Simulation summary

rutile TiO$_2$ with 1 Ti replaced by Bi and 1 O by F in a supercell of 8 formula units, stress-free Cm structure, most stable atomic arrangement found | DD-PBE0 on r²SCAN+rVV10 geometries (remark: not checked against measurements) | calculated band gap: 2.89 eV
ZrO$_2$:(Nb,N) in the polar Pca2₁ phase, 12.5% cation-site Nb and 6.25% anion-site N, fully relaxed, single Zr$_{28}$Nb$_4$O$_{60}$N$_4$ SQS | DFT-LDA (remark: not checked against measurements) | calculated band gap (counting any defect levels): 2.67 eV